Calculated properties

Task: estimate the r2SCAN result for Sc2CuAl [P4/mmm].
Answer: imaginary part of the interband dielectric function at 3 eV 9.7 and imaginary part of the interband dielectric function at 5 eV 9.6

Q: What does r2SCAN give for YMgNi2In4 [Amm2]?
A: The ⟨q_Bader⟩(Y) is 1.61 e, the ⟨q_Bader⟩(Mg) is 1.53 e, the ⟨q_Bader⟩(Ni) is -0.96 e and the ⟨q_Bader⟩(In) is -0.30 e.